NaLiTaNbO6 (R3) was studied in revPBE (remark: doubtful: it includes the strain energy of another functional's geometry), where its mixing energy relative to NaLiNb2O6 and NaLiTa2O6 in the R3 structure equals 2.417 meV per atom.